Computed values

Formula & Symmetry & Functional & Net magnetic moment [μB per atom] \\
\hline
trigonal RbLuW₂O₈ (rubidium lutetium tungsten oxide) & P3̄m1 & r2SCAN & 0.00 \\
tetragonal CaRuIrSi₂ (calcium ruthenium iridium silicide) & I4̄m2 & r2SCAN & 0.00 \\
CsRbS2 & Pmmn & r2SCAN+rVV10 & 0.00 \\
monoclinic K₂PdF₄ (potassium palladium fluoride) & C2/m & r2SCAN+rVV10 & 0.00 \\